DFT results

* GaAl$_3$P$_4$ (space group P$\bar{4}$3m), Pd replacing Al, alloy with ordered site occupancies, growth conditions best suited to forming the defect, μ_Pd − μ_Pd(elemental) = -0.74 eV, μ_Al − μ_Al(elemental) = -1.12 eV: r²SCAN with HSE06 band edges (remark: an unsure finite-size correction; not checked against measurements) formation energy in the -3 charge state with the Fermi level at the valence band maximum 8.06 eV
* InAl$_3$As$_4$ (space group P$\bar{4}$3m), Pt replacing In, alloy with ordered site occupancies, growth conditions best suited to forming the defect, μ_Pt − μ_Pt(elemental) = -1.24 eV, μ_In − μ_In(elemental) = -0.51 eV: r²SCAN with HSE06 band edges (remark: not checked against measurements) formation energy in the +2 charge state with the Fermi level at the valence band maximum 2.14 eV, formation energy in the +1 charge state with the Fermi level at the valence band maximum 2.24 eV, formation energy in the 0 charge state with the Fermi level at the valence band maximum 2.78 eV, formation energy in the -1 charge state with the Fermi level at the valence band maximum 3.97 eV, formation energy in the -2 charge state with the Fermi level at the valence band maximum 5.63 eV, formation energy in the -3 charge state with the Fermi level at the valence band maximum 7.71 eV
* As$_2$Se$_3$ (space group C2/m), Nb replacing As, Wyckoff position 4i, 6-fold coordinated by Se at 2.68 Å on average, chemical potentials chosen to minimize the formation energy, μ_Nb = -2.63 eV and μ_As = -0.01 eV referenced to the elements: r²SCAN+rVV10 with HSE06 band edges (remark: not checked against measurements) formation energy in the -4 charge state with the Fermi level at the valence band maximum 4.89 eV, defect formation energy with E$_F$ halfway between the VBM and CBM 0.74 eV
* HfSiO$_4$ (space group I4$_1$/amd), vanadium replacing Si, under the most favourable growth conditions for the dopant, Δμ_V = -3.99 eV and Δμ_Si = -5.39 eV relative to the elemental phases: r²SCAN with HSE06 band edges (remark: not checked against measurements) formation energy in the +1 charge state with the Fermi level at the valence band maximum -2.64 eV, formation energy in the 0 charge state with the Fermi level at the valence band maximum 0.89 eV, formation energy in the -1 charge state with the Fermi level at the valence band maximum 5.28 eV, formation energy in the -2 charge state with the Fermi level at the valence band maximum 11.82 eV, defect formation energy with E$_F$ halfway between the VBM and CBM 0.89 eV
* rhombohedral YOF (space group R$\bar{3}$m), Se replacing O, μ$_i$ = μ$_i$(pure element) for every species: HSE06 (remark: not checked against measurements) formation energy in the -2 charge state with the Fermi level at the valence band maximum 17.95 eV, formation energy in the -3 charge state with the Fermi level at the valence band maximum 24.39 eV, formation energy in the -4 charge state with the Fermi level at the valence band maximum 30.96 eV
* rock-salt PbSe (space group Fm-3m), Sb on Se's site, in the growth that favours it most, with chemical potentials relative to the elements of 0 eV for Sb and -1.26 eV for Se: r²SCAN+rVV10 with HSE06 band edges + a hydrogenic model with r²SCAN's band mass (remark: not checked against measurements) formation energy in the 0 charge state with the Fermi level at the valence band maximum 0.81 eV
* luzonite Ga$_3$AlAs$_4$ (space group P$\bar{4}$3m), Cd replacing Ga, alloy with ordered site occupancies, growth conditions best suited to forming the defect, μ_Cd − μ_Cd(elemental) = -0.23 eV, μ_Ga − μ_Ga(elemental) = -0.8 eV: r²SCAN with HSE06 band edges (remark: not checked against measurements) formation energy in the -1 charge state with the Fermi level at the valence band maximum 1.08 eV, defect formation energy with E$_F$ halfway between the VBM and CBM 0.25 eV
* Pb$_2$ZrTiO$_6$ (space group R3m), Pt replacing Zr, under the most favourable growth conditions for the dopant, Δμ_Pt = -0.12 eV and Δμ_Zr = -9.04 eV relative to the elemental phases: r²SCAN with HSE06 band edges (remark: not checked against measurements) formation energy in the +3 charge state with the Fermi level at the valence band maximum -1.16 eV, formation energy in the +2 charge state with the Fermi level at the valence band maximum -0.73 eV, formation energy in the 0 charge state with the Fermi level at the valence band maximum 0.42 eV, formation energy in the -1 charge state with the Fermi level at the valence band maximum 3.05 eV, formation energy in the -2 charge state with the Fermi level at the valence band maximum 5.49 eV, formation energy in the -3 charge state with the Fermi level at the valence band maximum 7.43 eV
* Ga$_3$AlP$_4$ (space group P$\bar{4}$3m), Pt at an interstitial site, ordered alloy, under the most favorable growth conditions for the defect, Δμ_Pt = -1.29 eV relative to the elemental phase: r²SCAN with HSE06 band edges (remark: a lower state may be missing; the defect may not keep this charge in a larger cell; not checked against measurements) formation energy in the -1 charge state with the Fermi level at the valence band maximum 5.76 eV
* MgZn$_7$Se$_8$ (space group F$\bar{4}$3m), B replacing Zn, ordered alloy, site 24g, 4 × Se at ⟨d⟩ = 2.46 Å, defect-favouring growth conditions, Δμ(B) = -0.37 eV and Δμ(Zn) = -1.6 eV vs. the elements: r²SCAN with HSE06 band edges (remark: not checked against measurements) formation energy in the +1 charge state with the Fermi level at the valence band maximum 0.15 eV, formation energy in the -1 charge state with the Fermi level at the valence band maximum 5.17 eV, defect formation energy with E$_F$ halfway between the VBM and CBM 1.40 eV
* rhombohedral BaTiO3 (space group R3m), Sn on Ba's site, in the growth that favours it most, with chemical potentials relative to the elements of 0 eV for Sn and -4.09 eV for Ba: r²SCAN with HSE06 band edges (remark: not checked against measurements) formation energy in the +2 charge state with the Fermi level at the valence band maximum -2.58 eV, formation energy in the +1 charge state with the Fermi level at the valence band maximum -0.81 eV, formation energy in the 0 charge state with the Fermi level at the valence band maximum 0.88 eV, defect formation energy with E$_F$ halfway between the VBM and CBM 0.88 eV
* CdTe, Ru at an interstitial site, under the most favourable growth conditions for the dopant, Δμ_Ru = 0 eV relative to the elemental phase: r²SCAN+rVV10 with HSE06 band edges (remark: a lower state may be missing; an unsure finite-size correction; not checked against measurements) formation energy in the +4 charge state with the Fermi level at the valence band maximum 2.88 eV
* ZnTe, Nb replacing Zn, under the most favourable growth conditions for the dopant, Δμ_Nb = -0.22 eV and Δμ_Zn = -0.25 eV relative to the elemental phases: r²SCAN+rVV10 with HSE06 band edges (remark: not checked against measurements) formation energy in the +2 charge state with the Fermi level at the valence band maximum 1.04 eV, formation energy in the +1 charge state with the Fermi level at the valence band maximum 1.01 eV, formation energy in the 0 charge state with the Fermi level at the valence band maximum 2.47 eV, formation energy in the -1 charge state with the Fermi level at the valence band maximum 4.75 eV, defect formation energy with E$_F$ halfway between the VBM and CBM 2.17 eV
* B1 PbS, H replacing S, under the most favourable growth conditions for the dopant, Δμ_H = -0.71 eV and Δμ_S = -1.34 eV relative to the elemental phases: r²SCAN+rVV10 with HSE06 band edges + a hydrogenic model with r²SCAN's band mass (remark: not checked against measurements) formation energy in the 0 charge state with the Fermi level at the valence band maximum 2.11 eV
* ceria (CeO$_2$), Au at an interstitial site, under the most favourable growth conditions for the dopant, Δμ_Au = 0 eV relative to the elemental phase: r²SCAN with HSE06 band edges (remark: a lower state may be missing; not checked against measurements) formation energy in the +3 charge state with the Fermi level at the valence band maximum -0.55 eV, formation energy in the +2 charge state with the Fermi level at the valence band maximum 1.14 eV, formation energy in the +1 charge state with the Fermi level at the valence band maximum 2.73 eV, defect formation energy with E$_F$ halfway between the VBM and CBM 4.54 eV
* macedonite (PbTiO$_3$), Rh replacing Ti, μ$_i$ = μ$_i$(pure element) for every species: HSE06 (remark: a lower state may be missing; a hybrid suits this metal reservoir poorly; not checked against measurements) formation energy in the -2 charge state with the Fermi level at the valence band maximum 11.49 eV, formation energy in the -3 charge state with the Fermi level at the valence band maximum 14.45 eV